Calculated properties

- (100) In2O11Ti5 surface [P2_1/m]: r²SCAN+U+rVV10 surface formation energy 0.1 J m-2
- (100) HfRuTe4 surface [Pnma]: r²SCAN+rVV10 surface formation energy 0.6 J m-2
- Be3CdTe4 [P-43m]: r²SCAN ρ 5.26 g/cm3, E_hull (compound itself excluded from the hull) 65 meV atom⁻¹, cohesion energy 3.12 eV per atom
- P8Sb [C2/m]: r²SCAN+rVV10 E_form 0.0 eV per atom